{"formula": "CdZn₃Te₄", "sg": "R3m", "xc": "DFT-r2SCAN", "lattice constant a [Å]": 4.392, "lattice constant c [Å]": 43.34}
{"formula": "CdHgSeTe", "sg": "Pmc21", "case": "P substituting for Te, 12.5% P", "xc": "DFT-r2SCAN", "lattice constant a [Å]": 4.434, "lattice constant b [Å]": 7.734, "lattice constant c [Å]": 7.344, "mean distance from the doped site to its 4 nearest neighbours [Å]": 2.491, "change in volume per atom [%]": -2.241}